With r2SCAN ΔSCF on r2SCAN+rVV10 geometries, we obtain for a C atom (bonded to H, 2 C and Mg; one of 2 alike) of intact adsorbed MgCp2 on bare, unpassivated (101) surface of the anatase polymorph of TiO$_{2}$ (coverage = 0.86/nm2) (remark: its lab check passed, but had no case like this; partly dissociated, with a bond stretched by over 18%) a C 1s binding energy (referenced to the vacuum level of the adsorbate-free surface, calibrated to one measured line) of 288.81 eV.
With RPBE ΔSCF on r2SCAN+rVV10 geometries, we obtain for a C atom (in C5MoO5; bonded to O and Mo, and to Pt of the surface; one of 3 alike) of reacted Mo(CO)6 (split into C5MoO5 (on Pt) and CO (on Pt)) on pristine platinum (111) substrate (coverage = 0.94/nm2) (remark: its lab check passed, but had no case like this; other products may be lower) a binding energy of the C 1s photoemission line (zero at the Fermi level, calibrated using one measured line) of 285.20 eV.
With r2SCAN ΔSCF on r2SCAN+rVV10 geometries, we obtain for a C atom (in C6O6W; bonded to O and W; C-O 1.15 Å, C-W 2.05 Å; one of 4 alike) of reacted W(CO)6 (turned into C6H2NO6W (with NH2 from the slab, on Hf)) on amine-functionalized monoclinic HfO$_{2}$(001) bearing 3.8 bridging NH$_{2}$ and 3.8 bridging OH groups per square nanometer (coverage = 0.95/nm2) (remark: its lab check passed, but had no case like this; the surface is metastable, as it has a lower form; other products may be lower) a C 1s binding energy (referenced to the vacuum level of the adsorbate-free surface, calibrated to one measured line) of 291.27 eV.
With HSE06 ΔSCF on r2SCAN+rVV10 geometries, we obtain for a C atom (in CH3O; bonded to 3 H and O) of reacted MeOH (split into CH3O (on Al) and H (on O)) on bare amorphous Al$_{2}$O$_{3}$ substrate (coverage = 0.90/nm2) (remark: one small patch, and a learned potential made the glass; other products may be lower) a C 1s binding energy (referenced to the vacuum level of the adsorbate-free surface, calibrated to one measured line) of 291.77 eV.
Calculations on a C atom (bonded to 2 H, C and Al; C-C 1.54 Å, C-Al 1.97 Å; one of 2 alike) of intact adsorbed AlEt3 on β-Si$_{3}$N$_{4}$(0001) (6.0 OH/nm², 6.0 NH/nm²) (coverage = 0.67/nm2) with PBEsol ΔSCF on r2SCAN+rVV10 geometries (remark: its lab check passed, but had no case like this; the surface is metastable, as it has a lower form) yield a C 1s binding energy (referenced to the vacuum level of the adsorbate-free surface, calibrated to one measured line) of 288.28 eV.
Calculations on a C atom (in C12H29O4Zr; bonded to H, O and 2 C; C-O 1.40 Å, C-C 1.52 Å; one of 3 alike) of reacted Zr(OiPr)4 (turned into C12H29O4Zr (with H from the slab, on O)) on hydroxylated α-cristobalite SiO$_{2}$(101) (single silanols, 4.9 OH/nm²) (coverage = 0.61/nm2) with PBEsol ΔSCF on r2SCAN+rVV10 geometries (remark: its lab check passed, but had no case like this; other products may be lower) yield a C 1s binding energy (referenced to the vacuum level of the adsorbate-free surface, calibrated to one measured line) of 291.40 eV.
With PBEsol ΔSCF on r2SCAN+rVV10 geometries, we obtain for a C atom (in CH3; bonded to 3 H, and to Si of the surface) of reacted ZnMe2 (split into CH3ClZn (with Cl from the slab, with no bond to the surface) and CH3 (on Si)) on 2×1-reconstructed Si(100) slab with both atoms of every dimer singly Cl-terminated (coverage = 0.85/nm2) (remark: its lab check passed, but had no case like this; other products may be lower) a C 1s binding energy (referenced to the vacuum level of the adsorbate-free surface, calibrated to one measured line) of 289.20 eV.
With PBEsol ΔSCF on r2SCAN+rVV10 geometries, we obtain for a C atom (in a molecule with no bond to the surface; bonded to 2 H, C and S) of intact adsorbed HexSH on Ru(0001) slab with H adatoms in threefold fcc sites at full monolayer coverage (coverage = 0.99/nm2) (remark: its lab check passed, but had no case like this) a binding energy of the C 1s photoemission line (zero at the Fermi level, calibrated using one measured line) of 285.06 eV.
Calculations on a C atom (bonded to 2 H, N and C; one of 2 alike) of intact adsorbed SiMe3(NEt2) on bare W(110) (coverage 0.88 per nm²) with RPBE ΔSCF on r2SCAN+rVV10 geometries (remark: its lab check passed, but had no case like this) yield a binding energy of the C 1s photoemission line (zero at the Fermi level, calibrated using one measured line) of 285.85 eV.
With r2SCAN ΔSCF on r2SCAN+rVV10 geometries, we obtain for a C atom (bonded to H, C and S, and to Ge of the surface; one of 2 alike) of intact adsorbed thiophene on bare (100)-oriented germanium surface with asymmetric dimers in a primitive (2×2) pattern (coverage = 0.78/nm2) (remark: its lab check passed, but had no case like this) a C 1s binding energy (referenced to the vacuum level of the adsorbate-free surface, calibrated to one measured line) of 289.50 eV.